Computed values

1. monoclinic HfO2 (P21/c) alloyed with Sc and V at 6.25% and 6.25% of the metal sites, respectively, stress-free, one quasi-random Hf28Sc2V2O64 cell: LDA (remark: not checked against measurements) mean optical permittivity 5.39
2. monoclinic (P21/c) ZrO2 with Al on 12.5% of the cation sites and compensating vacancies on 3.12% of the O sites, with the dopants clustered on neighbouring sites, stress-free, Zr28Al4O62 cell: HSE06 (remark: not checked against measurements) mean optical permittivity 4.32
3. O-deficient, Pr-doped monoclinic Hf0.5Zr0.5O2 (P21/c), 6.25% of cation sites holding Pr and 1.56% of O sites empty for charge neutrality, stress-free, one quasi-random Hf15Zr15Pr2O63 cell: r2SCAN (remark: not checked against measurements) mean optical permittivity 4.65
4. monoclinic (P21/c) ZrO2 with Al on 6.25% of the cation sites and H on 3.12% of the anion sites, stress-free, one quasi-random Zr30Al2O62H2 cell: HSE06 (remark: not checked against measurements) mean optical permittivity 4.46
5. Pca2₁ ZrO2 with 6.25% Sc on cation sites and 3.12% H on anion sites, stress-free, one quasi-random Zr30Sc2O62H2 cell: r2SCAN (remark: not checked against measurements) mean optical permittivity 5.03
6. Pca2₁ ZrO2 with 3.12% V on cation sites and 1.56% N on anion sites, stress-free, one quasi-random Zr31VO63N cell: PBEsol (remark: not checked against measurements) mean optical permittivity 5.63
7. HfO2:Y,H (P21/c monoclinic) with 6.25% cation-site Y and 3.12% anion-site H, stress-free, one quasi-random Hf30Y2O62H2 cell: r²SCAN+rVV10 (remark: not checked against measurements) mean optical permittivity 4.54
8. ZrO2, tetragonal, S.G. P42/nmc, cation sites 12.5% Sc and 6.25% Mo, stress-free, one quasi-random Zr26Sc4Mo2O64 cell: LDA (remark: not checked against measurements) mean optical permittivity 5.69
9. Ca-doped polar orthorhombic Hf0.75Zr0.25O2 (Pca2₁) with Ca on 3.12% of cation sites and charge-compensating vacancies on 1.56% of O sites, stress-free, one quasi-random Hf23Zr8CaO63 cell: HSE06 (remark: not checked against measurements) mean optical permittivity 4.43
10. O-deficient, Ho-doped monoclinic Hf0.5Zr0.5O2 (P21/c), 18.8% of cation sites holding Ho and 4.69% of O sites empty for charge neutrality, stress-free, one quasi-random Hf13Zr13Ho6O61 cell: r2SCAN (remark: not checked against measurements) mean optical permittivity 4.50
11. polar orthorhombic (Pca21) HfO2 with Mg on 3.12% of the cation sites and Nb on 6.25% of the cation sites, stress-free, one quasi-random Hf29Nb2MgO64 cell: r²SCAN+rVV10 (remark: not checked against measurements) mean optical permittivity 4.82
12. 6.25 cat% Y-doped t-HfO2 (P42/nmc) with charge-compensating vacancies on 1.56% of the oxygen sites and dopants filling, one after another, neighboring cation layers normal to the polar-phase b axis, stress-free, Hf30Y2O63 cell: LDA (remark: not checked against measurements; the tetragonal cell is distorted, and is tetragonal only on average; the cell is held, and may deform if free) mean optical permittivity 5.13
13. tetragonal (P42/nmc) Hf0.5Zr0.5O2 with Sc on 3.12% of the cation sites and H on 1.56% of the anion sites, stress-free, one quasi-random Zr16Hf15ScO63H cell: LDA (remark: not checked against measurements) mean optical permittivity 5.43
14. ZrO2, tetragonal, S.G. P42/nmc, cation sites 3.12% Al and 3.12% V, stress-free, one quasi-random Zr30AlVO64 cell: HSE06 (remark: not checked against measurements) mean optical permittivity 4.72
15. monoclinic HfO2 (P21/c) alloyed with Sr and Ta at 3.12% and 6.25% of the metal sites, respectively, stress-free, one quasi-random Hf29Ta2SrO64 cell: LDA (remark: not checked against measurements) mean optical permittivity 5.04
16. HfO2:(Y,W) in the polar Pca2₁ phase, on 12.5% and 6.25% of cation sites respectively, stress-free, one quasi-random Hf26Y4W2O64 cell: r²SCAN+rVV10 (remark: not checked against measurements) mean optical permittivity 4.78
17. tetragonal (P42/nmc) HfO2 with S on 1.56% of the anion sites, stress-free, Hf32O63S cell: r²SCAN+rVV10 (remark: not checked against measurements; the tetragonal cell is distorted, and is tetragonal only on average; the cell is held, and may deform if free) mean optical permittivity 4.76
18. monoclinic Hf0.5Zr0.5O2 (P21/c) alloyed with Ge and Ce at 6.25% and 6.25% of the metal sites, respectively, stress-free, one quasi-random Hf14Zr14Ge2Ce2O64 cell: LDA (remark: not checked against measurements) mean optical permittivity 5.25
19. Pca2₁ ZrO2 with 6.25% Y on cation sites and 3.12% Cl on anion sites, stress-free, one quasi-random Zr30Y2O62Cl2 cell: r2SCAN (remark: not checked against measurements) mean optical permittivity 5.02
20. tetragonal (P42/nmc) ZrO2 with Ca on 6.25% of the cation sites and Ta on 12.5% of the cation sites, stress-free, one quasi-random Zr26Ta4Ca2O64 cell: LDA (remark: not checked against measurements; the cell is held, and may deform if free) mean optical permittivity 5.59
21. La,Gd-codoped t-Hf0.5Zr0.5O2 (P42/nmc) with 6.25% La and 6.25% Gd on the cation sublattice and 3.12% of O sites vacant for charge compensation, stress-free, one quasi-random Hf14Zr14La2Gd2O62 cell: HSE06 (remark: not checked against measurements; the tetragonal cell is distorted, and is tetragonal only on average) mean optical permittivity 4.49
22. polar orthorhombic Pca21 phase of HfO2 with selenium on 3.12% of the anion sites, stress-free, Hf32O62Se2 cell: r2SCAN (remark: not checked against measurements) mean optical permittivity 4.99
23. Pca2₁ HfO2 with 3.12% Al on cation sites and 1.56% H on anion sites, stress-free, one quasi-random Hf31AlO63H cell: r²SCAN+rVV10 (remark: not checked against measurements) mean optical permittivity 4.71
24. ZrO2:La,Cl (P21/c monoclinic) with 6.25% cation-site La and 3.12% anion-site Cl, stress-free, one quasi-random Zr30La2O62Cl2 cell: PBEsol (remark: not checked against measurements) mean optical permittivity 5.37